Crystal; Case; Method; Remark; Result
amorphous InGaZnO4 of low density (5.53 g/cm³); "O atom (bonded to 1 Ga and 2 Zn; 2.67 Å from the defect) at an O vacancy with one H 2.7 Å away (charge -1; as H on metal; the missing O was bonded to 2 In and 1 Zn; the metals nearest to the vacant site are Zn at 1.7 Å, In at 1.7 Å, In at 2.3 Å, Zn at 3.2 Å and In at 3.3 Å)"; LAK on r²SCAN geometries; "such values missed their lab check; a learned potential made the glass; metals trap two of the electrons, and in HSE06 such forms are almost never as stable as charge +1"; quadrupole coupling C_Q of ¹⁷O 4.77 MHz
a-InZnO (In:Zn = 1:3); "O atom (neighbours In at 2.06 Å (which has 6 O), In at 2.07 Å (6 O), In at 2.08 Å (6 O); 3.86 Å from the defect) at an O vacancy holding one H (charge -1; as H on metal; the missing O was bonded to 1 In and 3 Zn; nearest metals Zn at 1.9 Å, Zn at 2.1 Å, Zn at 2.1 Å, In at 2.2 Å and Zn at 3.1 Å)"; HSE06 on r²SCAN geometries; "such values missed their lab check; a learned potential made the glass; it may ionize in a larger cell; metals trap two of the electrons, and in HSE06 such forms are almost never as stable as charge +1"; "quadrupole coupling C_Q of ¹⁷O 4.71 MHz; field-gradient asymmetry η 0.80"
a-InZnO (In:Zn = 1:1); O atom (bonded to 2 In and 2 Zn at 1.98 to 2.12 Å), defect-free, quenched sample 5; r2SCAN; "such values missed their lab check; a learned potential made the glass"; "quadrupole coupling C_Q of ¹⁷O 3.34 MHz; field-gradient asymmetry η 0.16"
amorphous In-Ga-Zn oxide (In:Ga:Zn = 2:1:3); "O atom (bonded to 2 In and 2 Zn; 3.09 Å from the defect) at an O vacancy holding two H (charge +2; as one H on metal and a hydroxyl; the missing O was bonded to 3 In and 1 Zn; nearest metals In at 2.1 Å, In at 2.1 Å, Zn at 2.5 Å, In at 2.6 Å and Zn at 3.2 Å)"; LAK on r²SCAN geometries; "such values missed their lab check; a learned potential made the glass"; quadrupole coupling C_Q of ¹⁷O -1.02 MHz
amorphous In-Ga-Zn oxide (In:Ga:Zn = 5:1:3); "O atom (bonded to 2 In and 2 Zn; 3.94 Å from the defect) at an O vacancy holding two H (charge +2; as one H on metal and a hydroxyl; the missing O was bonded to 2 In, 1 Ga and 1 Zn; nearest metals In at 2.2 Å, Zn at 2.2 Å, In at 2.3 Å, Ga at 2.3 Å and In at 3.4 Å)"; r2SCAN; "such values missed their lab check; a learned potential made the glass"; "quadrupole coupling C_Q of ¹⁷O -2.13 MHz; field-gradient asymmetry η 0.60"
a-GaZnO (Ga:Zn = 1:5); "O atom (bonded to 4 Zn; 3.04 Å from the defect) at interstitial H (charge -1; as a hydroxyl; nearest metals Zn at 2.4 Å, Zn at 2.4 Å, Zn at 2.5 Å, Ga at 2.6 Å and Zn at 2.8 Å)"; LAK on r²SCAN geometries; "such values missed their lab check; a learned potential made the glass; metals trap two of the electrons, and in HSE06 such forms are almost never as stable as charge +1"; quadrupole coupling C_Q of ¹⁷O 0.97 MHz
amorphous In-Ga-Zn oxide (In:Ga:Zn = 2:3:1); O atom (bonded to 1 In and 2 Ga at 1.86 to 2.10 Å), defect-free, quenched sample 3; r2SCAN; "such values missed their lab check; a learned potential made the glass"; "quadrupole coupling C_Q of ¹⁷O 4.05 MHz; field-gradient asymmetry η 0.29"
amorphous Ga-Zn oxide (Ga:Zn = 1:1); "O atom (bonded to 1 Ga and 2 Zn; to 1 Ga and 3 Zn without the defect; 3.24 Å from the defect) at an O vacancy holding one H (charge -1; as H on metal; the missing O was bonded to 1 Ga and 2 Zn; nearest metals Zn at 1.5 Å, Zn at 2.1 Å, Ga at 2.7 Å, Ga at 2.9 Å and Ga at 3.4 Å)"; HSE06 on r²SCAN geometries; "such values missed their lab check; a learned potential made the glass; metals trap two of the electrons"; quadrupole coupling C_Q of ¹⁷O 3.59 MHz
a-InGaZnO (In:Ga:Zn = 4:1:1); "O atom (bonded to 2 In and 1 Ga; 3.18 Å from the defect) at an O vacancy (charge 0; the missing O was bonded to 4 In; nearest metals In at 2.0 Å, In at 2.1 Å, In at 2.5 Å, In at 2.7 Å and Ga at 3.4 Å)"; LAK on r²SCAN geometries; "such values missed their lab check; a learned potential made the glass"; quadrupole coupling C_Q of ¹⁷O 5.07 MHz
a-InZnO (In:Zn = 5:1); "O atom (bonded to 4 In; 2.39 Å from the defect) at an O vacancy with one H 4.1 Å away (charge +1; as H on metal; the missing O was bonded to 4 In; the metals nearest to the vacant site are In at 2.2 Å, In at 2.3 Å, In at 2.5 Å, In at 2.7 Å and Zn at 2.9 Å)"; LAK on r²SCAN geometries; "such values missed their lab check; a learned potential made the glass"; quadrupole coupling C_Q of ¹⁷O 2.34 MHz
a-GaZnO (Ga:Zn = 2:1); O atom (bonded to 2 Ga and 1 Zn at 1.80 to 1.99 Å), defect-free, quenched sample 6; HSE06 on r²SCAN geometries; "such values missed their lab check; a learned potential made the glass"; quadrupole coupling C_Q of ¹⁷O 4.77 MHz
amorphous form of Ga2O3; "O atom (bonded to 3 Ga; 3.09 Å from the defect) at an O vacancy with one H 2.5 Å away (charge -1; as H on metal; the missing O was bonded to 3 Ga; the metals nearest to the vacant site are Ga at 1.1 Å, Ga at 1.6 Å, Ga at 2.5 Å, Ga at 3.1 Å and Ga at 3.4 Å)"; r2SCAN; "such values missed their lab check; a learned potential made the glass; metals trap two of the electrons"; "quadrupole coupling C_Q of ¹⁷O 5.71 MHz; field-gradient asymmetry η 0.27"